compound  symmetry  method  result
Y2Sc  R3m  r2SCAN  ħω_p (intraband, unscreened) 2.53 eV; minimum unscreened ħω_p over polarizations 1.48 eV; lowest-energy plasmon 12.12 eV; plasmonic quality factor −ε1/ε2 at 633 nm 0.12; solar absorptivity of the opaque material 44 %; daylight transmission at 10 nm thickness 26 %
Mg₂RhZn₃  R3̄m, rhombohedral  r2SCAN  ħω_p (intraband, unscreened) 5.05 eV; lowest-energy plasmon 13.24 eV; plasmonic quality factor −ε1/ε2 at 633 nm 0.21; solar absorptivity of the opaque material 39 %; daylight transmission at 10 nm thickness 25 %; width of the photon-energy range with hyperbolic dispersion 0.00 eV